DFT results

## LaPt$_2$Cu (space group R-3m)
r2SCAN results
absorption of a small sphere in water (400 to 700 nm): 15 μm²/μm³
absorption of a small sphere in water (700 to 1350 nm): 6.6 μm²/μm³

## La12Ru6Sn (space group Im-3)
r2SCAN results
interband ε2 (0.5 eV): 52
interband ε2 (0.75 eV): 40
interband ε2 (1 eV): 35
interband ε2 (1.25 eV): 35
interband ε2 (1.5 eV): 33
interband ε2 (2 eV): 23

## ZrRhIn (space group P-62m)
r2SCAN results
permittivity at 633 nm (ε1): 12
permittivity at 633 nm (ε2): 26

## Au$_6$InO$_8$Cl (space group Fm-3m)
r2SCAN results
mean Bader basin volume (Au): 19.1 Å³
mean Bader basin volume (In): 12.4 Å³
mean Bader basin volume (O): 10.7 Å³
mean Bader basin volume (Cl): 29.6 Å³

## RbMg(CO$_3$)$_2$ (space group C2/c)
HSE06 results
computed least direct gap: 0.19 eV

## C$_5$H$_6$O$_7$U (space group P2$_1$)
r2SCAN+rVV10 results
energy above hull: 131 meV/atom
cohesive energy: 5.32 eV/atom
density: 3.45 g/cm³
formation energy with spin-orbit coupling: -1.191 eV/atom

## Ti$_2$Ni$_9$Ir (space group C2/m)
r2SCAN results
net spin moment (with spin-orbit coupling): 1.60 μB per formula unit

## Sr2CoMoO6 (space group P21/c)
HSE06 results
computed least direct gap: 2.62 eV

## Hf2Co3CuAl2 (space group P3m1)
r2SCAN results
bulk modulus: 143 GPa

## TlAcF$_4$ (space group I4$_1$/amd)
r2SCAN results
field gradient Vzz (Tl): 3.49 ×10²¹ V/m²
field gradient's asymmetry (Tl): 0.00
field gradient Vzz (Ac): -2.48 ×10²¹ V/m²
field gradient's asymmetry (Ac): 0.00
field gradient Vzz (F): 1.35 ×10²¹ V/m²
field gradient's asymmetry (F): 0.28

## CsZnI3 (space group Cmc21)
r2SCAN+rVV10 results
formation energy: -1.15 eV/atom

## UAm$_2$N$_4$ (space group Pbam)
r2SCAN results
states at the Fermi level per eV per atom of its element (U 6d): 0.072
states at the Fermi level per eV per atom of its element (U 5f): 0.54
states at the Fermi level per eV per atom of its element (Am 6d): 0.15
states at the Fermi level per eV per atom of its element (Am 5f): 2.42
states at the Fermi level per eV per atom of its element (N 2p): 0.21

## Ag4HfF10 (space group I4/m)
r2SCAN results
resistivity times mean free path along worst axis: 272 ×10⁻¹⁶ Ω m²
spin polarisation of current: -100 %

## Fe2Rh3Ir5 (space group C2/m)
r2SCAN results
mean Bader basin volume (Fe): 9.8 Å³
mean Bader basin volume (Rh): 13.6 Å³
mean Bader basin volume (Ir): 15.4 Å³

## CaAgScS$_3$ (space group P2$_1$/m)
r2SCAN results
gap slope with pressure: -33.7 meV/GPa
computed gap slope with log volume: 2.01 eV
computed least direct gap slope with log volume: 1.60 eV
hydrostatic bulk modulus: 59.6 GPa

## Ga$_4$SnO$_8$ (space group C2/m)
r2SCAN shifted to the HSE06 gap results
refractive index at 589 nm (at 22° from a): 1.84
refractive index at 589 nm (at 12° from c): 1.86
refractive index at 589 nm (along b): 1.89

## LiCaP3O9 (space group P-1)
r2SCAN shifted to the HSE06 gap results
refractive index at 589 nm (at 28° from a): 1.59
refractive index at 589 nm (at 40° from c): 1.61
refractive index at 589 nm (at 42° from b): 1.62

## YAg$_3$ (space group I4/mmm)
r2SCAN results
plasma frequency: 5.09 eV
rms Fermi velocity: 6.08 ×10⁵ m/s
resistivity times mean free path: 12.7 ×10⁻¹⁶ Ω m²
lowest plasma frequency: 4.15 eV
highest plasma frequency: 5.49 eV
resistivity times mean free path along best axis: 11.1 ×10⁻¹⁶ Ω m²

## Sc$_2$CoAs$_2$ (space group P6$_3$/mmc)
r2SCAN results
states at the Fermi level per eV per atom of its element (Sc 3d): 0.25
states at the Fermi level per eV per atom of its element (Co 3d): 0.21
states at the Fermi level per eV per atom of its element (As 4s): 0.002
states at the Fermi level per eV per atom of its element (As 4p): 0.056

## Ba2Ir2InSn3 (space group Cm)
r2SCAN results
states at the Fermi level per eV per atom of its element (Ba 5d): 0.43
states at the Fermi level per eV per atom of its element (Ir 5d): 0.56
states at the Fermi level per eV per atom of its element (In 5s): 0.059
states at the Fermi level per eV per atom of its element (In 5p): 0.42
states at the Fermi level per eV per atom of its element (Sn 5s): 0.045
states at the Fermi level per eV per atom of its element (Sn 5p): 0.42

## MnFe4SiB2 (space group I4/mcm)
r2SCAN results
elastic constant (C11): 347 GPa
elastic constant (C12): 135 GPa
elastic constant (C13): 139 GPa
elastic constant (C33): 341 GPa
elastic constant (C44): 159 GPa
elastic constant (C66): 123 GPa

## VGeSi (space group P3212)
r2SCAN results
electrons per atom (filled shells, Si 3p): 2.7
band centre from the Fermi level (filled shells, Si 3p): -4.59 eV

## CaBi$_2$InO$_6$ (space group R3)
r2SCAN shifted to the HSE06 gap results
computed onset above band gap: 0.64 eV
onset of direct absorption at 10 per μm: 1.48 eV
direct absorption at 589 nm: 0.21 per μm
efficiency of an ideal solar cell 0.5 μm thick by direct absorption: 10.2 %

## Y$_3$NiRh$_2$ (space group P4/mmm)
r2SCAN results
bulk modulus: 106 GPa